DFT results

According to r2SCAN+rVV10, a gain peak (mostly the bend of OH bonded to Hf and Si) in the infrared difference spectrum (after less before, reacting groups only, field normal to the surface, 20 cm-1 line width) of the step O-HfI3* + H2S → O-HfI2(SH)* + HI (earlier: HfI4 binds at O-H and loses I as HI) on hydroxylated α-cristobalite SiO2(101) (single silanols, 4.9 OH/nm²) (cell area 1.6 nm²) (remark: such values missed their lab check in r2SCAN+rVV10; the product may have lower forms) has an ω_harm of 1088 cm^-1.